DFT results

Crystal	Symmetry	Case	Method	Remark	Result
Ag3AuCu2Sn2	Amm2	at 10 GPa	GGA-PBE	-	density of states within about 0.2 eV of the Fermi level 0.260 states/eV per atom
Co3Ge2SiTi3	P-6	+1.2% uniaxial strain along [1-100]	r²SCAN	-	density of states within about 0.2 eV of the Fermi level 0.720 states/eV per atom; energy relative to the unstrained cell 1.352 meV/atom; uniaxial stress, positive in tension 2.634 GPa
SeSn2Te3	P3m1	-	optB88-vdW	-	density of states within about 0.2 eV of the Fermi level 0.632 states/eV per atom
Ag5AuSn2	Pm	on the lattice of Ag5CuSn2	GGA-PBEsol	-	density of states within about 0.2 eV of the Fermi level 0.259 states/eV per atom
CGe3	P2/m	+1.2% biaxial strain in the (001) plane	GGA-PBE	-	density of states within about 0.2 eV of the Fermi level 0.166 states/eV per atom; energy relative to the unstrained cell 2.320 meV/atom; mean in-plane stress, positive in tension 1.731 GPa
Ti3Pb	P63/mmc	on the lattice of Ti3Al	LDA	-	density of states within about 0.2 eV of the Fermi level 0.988 states/eV per atom
NPbSbZr	P3m1	-	GGA-PBE	-	density of states within about 0.2 eV of the Fermi level 0.449 states/eV per atom; mean Fermi velocity 7.735 10⁵ m/s
Co3Mo5Pt2	P4/mmm	-	rev-vdW-DF2	-	density of states within about 0.2 eV of the Fermi level 0.699 states/eV per atom
CdCuO2	R3m	+0.5% uniaxial strain along [0001]	SCAN	-	density of states within about 0.2 eV of the Fermi level 0.551 states/eV per atom; mean Fermi velocity 1.779 10⁵ m/s; spin polarisation near the Fermi level -92.95 %; largest spin moment on one atom 0.626 μB
rock-salt VH	Fm-3m	-	GGA-PBEsol	-	density of states within about 0.2 eV of the Fermi level 0.771 states/eV per atom; mean Fermi velocity 3.117 10⁵ m/s
AlGaS3	Imma	-	optB88-vdW	-	density of states within about 0.2 eV of the Fermi level 0.119 states/eV per atom
Al2CuNi2Pt	P-4m2	-	TPSS	-	density of states within about 0.2 eV of the Fermi level 0.608 states/eV per atom
AuGeSc	P63mc	-	GGA-PBEsol	doubtful	density of states within about 0.2 eV of the Fermi level 0.176 states/eV per atom
Se4TiZr	P2/m	+1% biaxial strain in the (100) plane	LDA	doubtful	density of states within about 0.2 eV of the Fermi level 0.219 states/eV per atom
B3C3Ce	R3m	-1.5% biaxial strain in the (0001) plane	GGA-PBEsol	doubtful	density of states within about 0.2 eV of the Fermi level 0.497 states/eV per atom
rock-salt NZr	Fm-3m	-1.2% biaxial strain in the (001) plane	PBEsol+SOC	-	density of states within about 0.2 eV of the Fermi level 0.328 states/eV per atom; mean Fermi velocity 10.15 10⁵ m/s
SnTi3	Pm-3m	-	GGA-PBEsol	-	density of states within about 0.2 eV of the Fermi level 1.361 states/eV per atom; mean Fermi velocity 1.944 10⁵ m/s
Ge2NbSi2Ti	C2	-	GGA-PBE	-	density of states within about 0.2 eV of the Fermi level 0.280 states/eV per atom
Ni4PdPt	R-3m	-	WC	-	density of states within about 0.2 eV of the Fermi level 1.756 states/eV per atom; spin polarisation near the Fermi level -32.63 %; largest spin moment on one atom 0.479 μB
Ru	Im-3m	-	GGA-PBEsol	-	density of states within about 0.2 eV of the Fermi level 1.901 states/eV per atom; mean Fermi velocity 3.794 10⁵ m/s; energy relative to the hcp structure 660.4 meV/atom
Li2NbSe2	P-4m2	-	WC	-	density of states within about 0.2 eV of the Fermi level 0.764 states/eV per atom
C3Si2Ta	Imm2	+2% biaxial strain in the (001) plane	optB88-vdW	-	density of states within about 0.2 eV of the Fermi level 0.228 states/eV per atom
NbMoN2	P-6m2	at 10 GPa	rev-vdW-DF2	-	density of states within about 0.2 eV of the Fermi level 0.379 states/eV per atom
Hf2N4NbTi	Pmmm	+2% biaxial strain in the (100) plane	revTPSS	-	density of states within about 0.2 eV of the Fermi level 0.396 states/eV per atom